[DFT-PBEsol] Au5 Y1 (space group F-43m, #216): νH = 0.382, longitudinal wave velocity of the polycrystalline aggregate = 3.519 km s⁻¹, shear sound speed (polycrystalline) = 1.540 km s⁻¹, θD^el = 194.3 K
[DFT-PBEsol] cubic CdF2: νH = 0.368, longitudinal wave velocity of the polycrystalline aggregate = 4.887 km s⁻¹, shear sound speed (polycrystalline) = 2.232 km s⁻¹, θD^el = 317.8 K; vs observed: Poisson's ratio = 0.358 (fluorite, 295 K, Hill average of single-crystal constants, ultrasonic pulse), longitudinal speed of sound = 4.838 km/s (fluorite, 295 K, Hill average of single-crystal constants, ultrasonic pulse), transverse speed of sound = 2.26 km/s (fluorite, 295 K, Hill average of single-crystal constants, ultrasonic pulse), Debye temperature = 322.7 K (fluorite, 295 K, from elastic constants, Hill average of single-crystal constants, ultrasonic pulse)
[DFT-r2SCAN] In1 N3 W1 (space group P21/m, #11): νH = 0.339, longitudinal wave velocity of the polycrystalline aggregate = 4.191 km s⁻¹, shear sound speed (polycrystalline) = 2.071 km s⁻¹, θD^el = 279.1 K
[DFT-PBEsol] ScZrZn2 (space group Amm2): νH = 0.332, longitudinal wave velocity of the polycrystalline aggregate = 4.842 km s⁻¹, shear sound speed (polycrystalline) = 2.427 km s⁻¹, θD^el = 307.7 K